Calculated properties

At the r2SCAN meta-GGA level, ordered CoMoSi₁.₅Ge₀.₅ [P4mm] shows an average DOS within approximately ±0.2 eV of the Fermi level of 0.748 states/eV per atom.
According to TM, As₂CaPd₂Sc [P3̄m1] (lattice fixed to that of CaLaPd₂As₂) has an average DOS within approximately ±0.2 eV of the Fermi level of 0.548 states/eV per atom.
At the DFT (PBEsol) level, AgCoIn₂Ni₂ [Amm2] shows an average DOS within approximately ±0.2 eV of the Fermi level of 0.847 states/eV per atom, a spin polarisation near the Fermi level of -41.90 % and a maximum site-projected spin moment of 1.747 μB.
According to TPSS, SrCaAu2Pb2 [P-3m1] has an average DOS within approximately ±0.2 eV of the Fermi level of 0.309 states/eV per atom.
At the N12 level, CuLu₂O₄ [I4/mmm] (lattice fixed to that of Gd₂CuO₄) shows an average DOS within approximately ±0.2 eV of the Fermi level of 0.103 states/eV per atom.
At the DFT-LDA level, Cr₂Rh₃ [I4/mmm] (strained +2.25% in shear between [110] and [001]) shows an average DOS within approximately ±0.2 eV of the Fermi level of 1.014 states/eV per atom.
According to rSCAN, Al₃CoMn₂ [P4/mmm] ((001) in-plane biaxial strain of -3%) has an average DOS within approximately ±0.2 eV of the Fermi level of 0.362 states/eV per atom, a spin polarisation near the Fermi level of -22.44 % and a maximum site-projected spin moment of 2.602 μB.
At the DFT-LDA level, tin sesquiselenide (Sn₂Se₃) [R3̄m] shows an average DOS within approximately ±0.2 eV of the Fermi level of 0.163 states/eV per atom.
According to TPSS, TiVO4 [I-4m2] has an average DOS within approximately ±0.2 eV of the Fermi level of 0.520 states/eV per atom, a spin polarisation near the Fermi level of 97.20 % and a maximum site-projected spin moment of 0.983 μB.
According to r2SCAN meta-GGA, AlMo₅ [Cmmm] (+1.5% biaxial strain in (010), no Poisson relaxation) has an average DOS within approximately ±0.2 eV of the Fermi level of 0.809 states/eV per atom and a ⟨σ_∥⟩ (tension positive) of 7.332 GPa.
At the r2SCAN meta-GGA level, ordered In₀.₇₅Ga₀.₂₅As₀.₇₅P₀.₂₅ [P4/mmm] (+2.4% biaxial strain in (001), no Poisson relaxation) shows an average DOS within approximately ±0.2 eV of the Fermi level of 0.562 states/eV per atom, an E_strain of 13.46 meV atom⁻¹ and a ⟨σ_∥⟩ (tension positive) of 3.929 GPa.
At the TPSS level, As₄Hf₂Pd [P4̄m2] shows an average DOS within approximately ±0.2 eV of the Fermi level of 0.349 states/eV per atom.